Calculated properties

| formula | space group | system | functional | computed E_gap [eV] |
|---|---|---|---|---|
| RhCo2Ni2Al5 | P4/mmm | - | HSE06 | 0.00 |
| Y6MnSn2 | P-62m | (10-10) facet, thickness t = 20.9 Å | PBEsol | 0.00 |
| SrMgHfPt2 | I-4m2 | - | HISS+SOC | 0.00 |
| V3Ru | Fm-3m | - | mBEEF | 0.00 |
| HfInSe2 | R3m | (11-20) facet, thickness t = 3.6 Å | r²SCAN | 0.00 |
| CuAgAl2S3Te | P1 | - | DD-RSH-CAM | 2.74 |
| YScAl2O6 | Pmn21 | - | DD-RSH-CAM | 8.70 |
| Mg3HfZr2Ni3 | Amm2 | - | HSE06 | 0.00 |
| Rb2Ni3S4 | Fmmm | (110) facet, thickness t = 5.0 Å | HSE06 | 0.77 |
| Pt2AuAg8 | C2/m | (001) facet, thickness t = 6.1 Å | HSEsol | 0.00 |
| Au8Sb | - | (110) film, about 13 Å thick, with Cu for the outermost Au | HISS | 0.00 |
| MoNi5 | P-62m | (10-10) surface, 7.5 Å film | HSE06 | 0.00 |
| V9Mo2 | C2/m | (110) facet, thickness t = 11.9 Å | HSE06 | 0.00 |
| CoNiInSb | P21 | - | HSE12s+SOC | 0.00 |
| Ti6WIr5 | Cmmm | - | SOGGA | 0.00 |
| In2Al5GaSb2As6 | Fmm2 | - | HSE06 | 1.38 |